Computed values

[HSE06] rutile titanium dioxide (P4₂/mnm), Clᵢ (remark: this charge state isn't settled): nearest-neighbour Cl–O distance, charge state +5 = 1.48 Å, nearest-neighbour Cl–O distance, charge state +3 = 1.55 Å
[r2SCAN] Ag at the Σ5 (310)[001] symmetric tilt grain boundary in bcc W, substituting for W, 1.26 solute atoms per nm²: min. Ag-W interatomic distance, d_min = 2.59 Å, Bader charge of the Ag solute = -0.56 e, expansion normal to the boundary relative to the clean boundary = 0.02 Å
[r2SCAN] monoclinic zirconia (P2₁/c), baddeleyite structure, axes a < b < c, β = 99°, in shear on (110) along [00-1], other stresses relaxed: ρv² of the slowest elastic wave under 10.5% shear strain = 17.0 GPa
[ωB97M-V/SMD//B3LYP-D4 with no outer waters] aqueous conversion of [Mo(OH)₄(H₂O)₂] and C₂H₅NO₂ into [Mo(C₂H₄NO₂)(OH)₃(H₂O)] with elimination of 2 H₂O, ligand, in any protonation state: glycinate (remark: not checked against measurements, and ωB97M-V/SMD's mean absolute error on binding constants is 9.3 log units): decimal logarithm of the equilibrium constant K at 25 °C = 8.9, ΔG°_rxn(25 °C) = -50.8 kJ mol⁻¹
[PBEsol ΔSCF on r2SCAN+rVV10 geometries] bare wurtzite ZnO(101̄0) surface, Si atom (in SiH2; bonded to 2 H, and to 2 O of the surface) of the adsorbed product of the step SiH3* → SiH2* + H* (earlier: SiH3(NiPr2) dissociates at its bond to NiPr2), coverage 0.75 per nm² (remark: its lab check passed, but had no case like this; the product may have lower forms): Si 2p3/2 binding energy (referenced to the vacuum level of the adsorbate-free surface, calibrated to one measured line) = 106.38 eV
[HSE06 ΔSCF on HSE06+D3(BJ) geometries] amorphous Al₂O₃/monolayer MoS₂ stack, Al atom (bonded to 4 O at 1.81 to 1.85 Å and 1 F at 2.04 Å; bonded to the added F; 3.0 Å into the amorphous Al2O3 from the interface) at an O dangling bond (backed by two Al) with F in place of the O (charge 0; 2.0 Å into the amorphous Al2O3 from the interface) in a stack (remark: atoms' shifts narrowly missed their lab check; one small model of the interface; the frozen core made Al's shifts 12% off in test molecules): Al 2p CLS vs. the same atom with the defect absent = 0.28 eV
[DD-RSH-CAM] rhombohedral BaTiO3 (R3m), Ir on Ba's site: nearest-neighbour Ir–O distance, charge state +7 = 1.88 Å, displacement of Ir from the lattice site in charge state +7 = 0.99 Å, nearest-neighbour Ir–O distance, charge state +4 = 1.78 Å, displacement of Ir from the lattice site in charge state +4 = 0.96 Å, nearest-neighbour Ir–O distance, charge state +3 = 1.86 Å, displacement of Ir from the lattice site in charge state +3 = 1.04 Å
[transition-state theory with Eckart tunneling on PW6B95-D3(BJ)//ωB97X-D3(BJ)] the gas-phase ligand exchange Rh(CH2CHCH2)3 + TiCl4 → Rh(CH2CHCH2)2Cl + Ti(CH2CHCH2)Cl3 (remark: not checked against measurements; part of the path wasn't followed, so the barrier may be higher; a lower saddle may exist): log₁₀ of the rate coefficient in cm³ molecule⁻¹ s⁻¹ at 100 °C in the high-pressure limit = -23.1, log₁₀ of the rate coefficient in cm³ molecule⁻¹ s⁻¹ at 200 °C in the high-pressure limit = -21.6, log₁₀ of the rate coefficient in cm³ molecule⁻¹ s⁻¹ at 300 °C in the high-pressure limit = -20.6, log₁₀ of the rate coefficient in cm³ molecule⁻¹ s⁻¹ at 400 °C in the high-pressure limit = -19.9